First-principles data

| formula | system | theory | largest wavenumber from the one-atom partial Hessian (rest of the lattice frozen) [cm^-1] |
|---|---|---|---|
| 3C-silicon carbide | Si self-interstitial, 3C polytype, charge +4, Td symmetry, atom: the defect's Si, with 4 C and 6 Si as neighbours | PBEsol at r2SCAN's lattice | 552 |